First-principles data

At the r2SCAN level, Pd6AuSb (P4/mmm) shows a 11 component of the elastic stiffness tensor in Voigt notation of 246 GPa, a 12 component of the elastic stiffness tensor in Voigt notation of 109 GPa, a 13 component of the elastic stiffness tensor in Voigt notation of 158 GPa, a 33 component of the elastic stiffness tensor in Voigt notation of 196 GPa, a 44 component of the elastic stiffness tensor in Voigt notation of 55.2 GPa and a 66 component of the elastic stiffness tensor in Voigt notation of 7.4 GPa.
According to r2SCAN+rVV10 shifted to the HSE06 gap, SrAgBrCl2 (P21/m) has a refractive index at 589 nm for light polarized at 20° to a of 1.76, a principal index of refraction at λ = 589 nm with vibration direction 20° from c of 1.81 and an index of refraction along b at a wavelength of 589 nm of 1.84.